Computed values

Task: estimate the transition-state theory on r2SCAN+rVV10 result for the reaction RuO4 → RuO3* + O* at a full inhibitor layer of 1-octanethiol (bound by OctSH → C8H17S* + ½ H2; 6.1 per nm²) on clean (111) surface of copper (1.48 nm² supercell, gas pressure 10 Pa) (remark: not checked against measurements; from a constrained structure, not a true saddle; the top may be a constrained point on the way into the layer; with estimated vibrations).
Answer: common logarithm of the net per-site reaction rate in s⁻¹ at 150 °C, competition from other reactions ignored -15.8, common logarithm of the net per-site reaction rate in s⁻¹ at 250 °C, competition from other reactions ignored -12.6 and common logarithm of the net per-site reaction rate in s⁻¹ at 350 °C, competition from other reactions ignored -10.5